crystal & space group & theory & refractive index at 589 nm (at 23° from c) & refractive index at 589 nm (at 44° from a) & refractive index at 589 nm (at 19° from b) \\
\hline
FeY$_{7}$Br$_{12}$ & No. 2 & r²SCAN+rVV10 shifted to the HSE06 gap & 2.33 & 2.48 & 2.70 \\